DFT results

Calculations on a (11-20) slab of trigonal LaSc2NO2 (P-3m1) (d_slab = 4.8 Å) with DFT-r2SCAN yield a work function of 2.5 eV.
Calculations on a neutral La vacancy (site 1 of 2) in La8Sb5Te (I-4) (28-atom cell) with vdW-DF3-opt2 yield a density of states within about 0.4 eV of the Fermi level of 0.901 states/eV per atom.
Calculations on monoclinic Fe5Ir6Ga (C2/m) with DFT-HSE06 (remark: not the ground state) yield a calculated band gap of 0.0 eV.
With TASK, we obtain for a nanosheet of monoclinic CrAlSe3 (P2_1/m) (1L nanosheet) an ionization potential of 6.0 eV.
With DFT (LDA), we obtain for the (100) surface of Pb3O4 (Pbam) (10.2 Å film) an ionization potential of 6.6 eV.
Calculations on Ca substituting for Y (Ca_Y) in cubic MgYScAl (F-43m) (sublattice concentration 1/8) with DFT-r2SCAN yield a lattice constant a of 7.161 Å, a mean distance from the doped site to its 8 nearest neighbours of 3.112 Å and a change in volume per atom of 0.501 %.
Calculations on a neutral Y vacancy in Y3Ir2NiAl3 (P31m) (27-atom cell) with MS-B86bl yield a density of states within about 0.4 eV of the Fermi level of 0.601 states/eV per atom.
With DFT (LDA), we obtain for Ge substituting for S (Ge_S) in CuAu-ordered copper indium sulfide (sublattice concentration 1/16) a calculated gap between filled and empty levels of 0.000 eV.
Calculations on a (11-20) slab of trigonal CdHgSSe (P3m1) (d_slab = 8.5 Å) with DFT-PBEsol yield an electron affinity of 4.5 eV.
Calculations on the (100) surface of RhPt2B (Pmmn) (6.9 Å film) with HSE12s yield a density of states within about 0.2 eV of the Fermi level of 0.528 states/eV per atom.
With DFT-r2SCAN, we obtain for a (010) slab of monoclinic FeSeS (P2_1/c) (d_slab = 13.8 Å) an electron affinity of 4.7 eV.
With BEEF-vdW, we obtain for Co2PdNiGe8 (C2) a density of states within about 0.4 eV of the Fermi level of 0.323 states/eV per atom.
Calculations on ScNiCu (Cmcm) with DFT-PBEsol yield a bulk modulus of 129 GPa.
With DFT-PBEsol, we obtain for monoclinic BaZrWN4 (P2_1/m) a volume of 17 Å³ per atom.
Calculations on a nanosheet of monoclinic HfTa2SnSe8 (P2/m) (2 ML) with HSE06+D3(BJ) yield a density of states within about 0.2 eV of the Fermi level of 0.191 states/eV per atom.
With r2SCAN+D4, we obtain for P substituting for S in Cu2B2SSe3 (C2) (1 in 4) (remark: doubtful: the moment doesn't fit the electron count, so bands are partly filled on this k-mesh) a net spin moment of the cell of 0.887 μB and a largest spin moment on one atom of 0.139 μB.